compound	system	theory	remark	binding energy of occupied level 31 (counted from the highest, with levels of like energy grouped) [eV]	binding energy of occupied level 32 (counted from the highest, with levels of like energy grouped) [eV]	binding energy of occupied level 33 (counted from the highest, with levels of like energy grouped) [eV]	binding energy of occupied level 34 (counted from the highest, with levels of like energy grouped) [eV]	binding energy of occupied level 35 (counted from the highest, with levels of like energy grouped) [eV]
gaseous Co(NH2)(chd)	name: amido(1,3-cyclohexadiene)cobalt	G0W0@ωB97X-D3(BJ)//ωB97X-D3(BJ)	not checked against measurements; a ground state's spin is unsure	19.7	20.4	23.8	24.3	26.5